When Al2 In1 N4 Sc1 (P2/m, monoclinic) (shear strain of +2.4% between the [001] and [010] directions) is calculated with PBEsol, the mean distance to the nearest neighbour is 2.103 Å, the shortest distance from In to its first shell of neighbours is 2.246 Å and the longest distance from In to its first shell of neighbours is 2.285 Å.